DFT results

Q: What does r2SCAN meta-GGA give for interstitial C at the asymmetric 64° grain boundary (8 -9 1 12)/(3 2 -5 -18) in hcp Ru (site ranked 101 of 106 from the most stable by a learned potential, 0.8 solute atoms per nm²)?
A: The minimum C–Ru separation is 1.85 Å, the net atomic charge of the C solute from Bader analysis is -0.68 e and the volume of the Voronoi polyhedron around the C solute is 9.5 Å^3.